DFT results

r2SCAN predicts that a (010)-oriented orthorhombic TiW surface (Pmmn, No. 59) (outermost layer TiW, subsurface TiW) has a work function of 4.60 eV.
r2SCAN predicts that the (10-11) surface of Hf2GaC (R-3m) (ending in Ga over Hf) has a work function of 3.76 eV.
r2SCAN predicts that the (001) surface of Y2ScIrGa3Ge2 (Amm2) (ending in 2 Ga over Ir) has a work function of 4.56 eV.
r2SCAN gives a (100)-oriented cubic MnCu₃ surface (Pm3̄m, No. 221) (outermost layer MnCu, subsurface 2 Cu) a work function of 4.01 eV.
r2SCAN gives a (100)-oriented cubic Sc₆Mg₂N surface (Fm3̄m, No. 225) (outermost layer Sc₂Mg₂, subsurface Sc₄N) a work function of 3.10 eV.
r2SCAN gives a (001)-oriented tetragonal Sc₃Ir₄Zn surface (P4/mmm, No. 123) (outermost layer Ir, subsurface Sc) a work function of 4.48 eV.
r2SCAN gives the (0001) surface of CoNb3S6 (P6322) (ending in 3 S over 3 Nb) a work function of 6.19 eV.
r2SCAN predicts that the (100) surface of Sr2NiO4 (Fd-3m) (ending in half a plane of Sr over 2 O) has a work function of 4.61 eV.
r2SCAN gives a (101̄0)-oriented hexagonal SrNi₂Al₉ surface (P6/mmm, No. 191) (outermost layer SrAl, subsurface 2 Al) a work function of 3.58 eV.
r2SCAN predicts that a (100)-oriented tetragonal HfTaN surface (P4/nmm, No. 129) (outermost layer a half layer of HfTaN, subsurface HfTaN) has a work function of 3.25 eV.
r2SCAN predicts that the (10-10) surface of La2Pd3AuSn2 (P3m1) (ending in half a plane of Sn over LaPd2) has a work function of 3.86 eV.
r2SCAN predicts that a (101̄1)-oriented hexagonal ScFe₆Sn₆ surface (P6/mmm, No. 191) (outermost layer 2 Sn, subsurface 3 Fe) has a work function of 4.41 eV.
r2SCAN predicts that a (112̄1)-oriented hexagonal LaPt₃Al₂ surface (P6/mmm, No. 191) (outermost layer LaPt₂Al₂, subsurface Pt) has a work function of 3.84 eV.
r2SCAN gives a (101̄1)-oriented hexagonal BaSrNi₄Ge₂ surface (P6̄m2, No. 187) (outermost layer a half layer of Ni, subsurface Ni and Sr) a work function of 3.16 eV.
r2SCAN predicts that a (110)-oriented tetragonal Pr₅GeSi₂ surface (I4/mcm, No. 140) (outermost layer Si, subsurface Pr₄Si₂) has a work function of 3.48 eV.
r2SCAN gives a (101̄0)-oriented hexagonal YPdSn surface (P6̄2m, No. 189) (outermost layer YPdSn, subsurface Sn) a work function of 3.90 eV.